{"formula": "MnNb2Ge", "sg": "Ama2", "xc": "PET-OMat-S (machine-learned potential)", "polycrystalline shear wave velocity [km s⁻¹]": 2.977, "Debye characteristic temperature from elastic data [K]": 397.6}
{"formula": "TiRuIr2O8", "sg": "Imm2", "xc": "r2SCAN meta-GGA", "polycrystalline shear wave velocity [km s⁻¹]": 3.422, "Debye characteristic temperature from elastic data [K]": 521.2}
{"formula": "Ca3MgS2O2", "sg": "Cmmm", "xc": "DFT (PBEsol)", "polycrystalline shear wave velocity [km s⁻¹]": 4.245, "Debye characteristic temperature from elastic data [K]": 537.7}
{"formula": "CuI2Cl", "sg": "P21/m", "xc": "DFT (PBEsol)", "polycrystalline shear wave velocity [km s⁻¹]": 1.417, "Debye characteristic temperature from elastic data [K]": 152.5}